Simulation summary

monoclinic HfCrAgS$_{4}$ (space group Cm, #8); r2SCAN; nearest neighbours (Cr–S): 2.43 Å; nearest neighbours (Hf–S): 2.52 Å; nearest neighbours (Ag–S): 2.58 Å
cubic Bi$_{2}$Pd$_{3}$S$_{2}$ (space group I2$_{1}$3, #199); r2SCAN; nearest neighbours (Pd–S): 2.34 Å; nearest neighbours (Pd–Bi): 2.79 Å
K2NaLaBr6 (space group P21/c); r2SCAN+rVV10; nearest neighbours (Na–Br): 2.91 Å; nearest neighbours (La–Br): 2.93 Å; nearest neighbours (K–Br): 3.25 Å
Sc8Ga2Al (space group Immm); r2SCAN; nearest neighbours (Sc–Ga): 2.86 Å; nearest neighbours (Sc–Sc): 3.01 Å; nearest neighbours (Sc–Al): 3.03 Å
C26H24Cl2CoN4O8 (space group P-1); r2SCAN+rVV10; nearest neighbours (H–O): 0.97 Å; nearest neighbours (N–H): 1.02 Å; nearest neighbours (H–C): 1.08 Å; nearest neighbours (C–O): 1.25 Å; nearest neighbours (N–C): 1.33 Å; nearest neighbours (C–C): 1.39 Å
monoclinic Ni$_{2}$Cr (space group C2/m, #12); r2SCAN; nearest neighbours (Ni–Ni): 2.47 Å; nearest neighbours (Cr–Ni): 2.50 Å
monoclinic RhRbF$_{4}$ (space group C2/c, #15); r2SCAN; nearest neighbours (Rh–F): 1.97 Å; nearest neighbours (Rb–F): 2.76 Å
cubic MoCsF$_{7}$ (space group Pa-3, #205); r2SCAN; nearest neighbours (Mo–F): 1.87 Å; nearest neighbours (Cs–F): 3.07 Å
tetragonal ErNi2Ge2 (space group I4/mmm); r2SCAN; nearest neighbours (Ni–Ge): 2.33 Å; nearest neighbours (Er–Ge): 3.10 Å
hexagonal Ni$_{2}$YGe (space group P6$_{3}$/mmc, #194); r2SCAN; nearest neighbours (Ni–Ge): 2.40 Å; nearest neighbours (Y–Ni): 2.81 Å
monoclinic Zn$_{5}$Pd$_{6}$Ti (space group P2/m, #10); r2SCAN; nearest neighbours (Pd–Zn): 2.64 Å; nearest neighbours (Ti–Pd): 2.65 Å
cubic GaPtRhLi (space group F-43m, #216); r2SCAN; nearest neighbours (Li–Pt): 2.57 Å; nearest neighbours (Li–Rh): 2.57 Å; nearest neighbours (Rh–Ga): 2.57 Å